compound, case, theory, remark, mean bond length ⟨r⟩ of the stretching bonds [angstrom]
α-cristobalite SiO2(101) slab bearing 4.9 single silanols (≡Si-OH) per square nanometer of surface, "band of the antisymmetric C-H stretch of CH3 bonded to Si (6 modes per cell) at the reacting site after the step O-H* + SiMe3(NMe2) → O-SiMe3* + HNMe2, 1.6 nm² cell", HSE06-D3(BJ), the product may have lower forms, 1.093